Computed values

- MnNbPt14 in P4/mmm, tetragonal, neutral Pt vacancy (site 5 of 5), supercell of 32 atoms: HSE06 (remark: doubtful) net spin moment of the cell 11.77 μB
- FeNaO8S2 in C2/m, monoclinic, neutral Fe on the S site, supercell of 36 atoms: PBEsol (remark: not the ground state) net spin moment of the cell 17 μB, largest spin moment on one atom 3.840 μB
- Co5Ti3 in Cmmm, orthorhombic, Mo on the Ti site (8-fold site), 1 in every 12 substituted: PBEsol (remark: doubtful) net spin moment of the cell 1.465 μB
- K2HN3C3O3 in Cmcm, orthorhombic, neutral H self-interstitial, supercell of 24 atoms: PBEsol net spin moment of the cell 1 μB, largest spin moment on one atom 0.233 μB
- VB2F8 in C2/m, neutral Cu interstitial, 33-atom cell: r2SCAN+D3(BJ) net spin moment of the cell 10 μB, largest spin moment on one atom 2.630 μB
- BiI6Na2Tl in R3, rhombohedral, neutral Na vacancy (site 2 of 2), supercell of 30 atoms: HSE06 (remark: doubtful) net spin moment of the cell 0.500 μB, largest spin moment on one atom 0.106 μB
- chalcopyrite CdGeP2 in I-42d, tetragonal, Co on the Ge site, 1 in every 8 substituted: r2SCAN+rVV10 net spin moment of the cell 1 μB, largest spin moment on one atom 0.969 μB
- Al6As5Ga2Sb3 in Cm, monoclinic, neutral Sb vacancy (site 1 of 3), supercell of 48 atoms: PBEsol (remark: doubtful: it relaxed to a cell whose proportions differ from the given one's by over 8%) net spin moment of the cell 0.965 μB, largest spin moment on one atom 0.043 μB
- α-O8V2Zn3, Ti on the vanadium site, 1 in every 4 substituted: PBEsol (remark: doubtful) net spin moment of the cell 0.421 μB, largest spin moment on one atom 0.044 μB
- F6IrNa2 in P-31m, trigonal, neutral Na vacancy, supercell of 27 atoms: r²SCAN net spin moment of the cell 4 μB, largest spin moment on one atom 0.745 μB
- Br6PbRb4 in R-3c, rhombohedral, Se on the Br site, doped with 8.33% selenium: LDA net spin moment of the cell 1 μB, largest spin moment on one atom 0.560 μB
- Bi2O2S in C2/c, Pb substituting for Bi, 1 in 16: PBEsol (remark: doubtful: the moment doesn't fit the electron count, so bands are partly filled on this k-mesh) net spin moment of the cell 0.676 μB, largest spin moment on one atom 0.156 μB